Computed values

Within DD-RSH-CAM, Sb on Cd's site in Mg3CdTe4 (P-43m) (an ordered alloy) is found to have a distance from the Sb atom to its nearest neighbour, Te (charge +3) of 2.77 Å, a displacement of the Sb atom from the lattice site (charge +3) of 0.01 Å, a distance from the Sb atom to its nearest neighbour, Te (charge +2) of 2.87 Å, a displacement of the Sb atom from the lattice site (charge +2) of 0.00 Å, a distance from the Sb atom to its nearest neighbour, Te (charge +1) of 2.96 Å and a displacement of the Sb atom from the lattice site (charge +1) of 0.00 Å.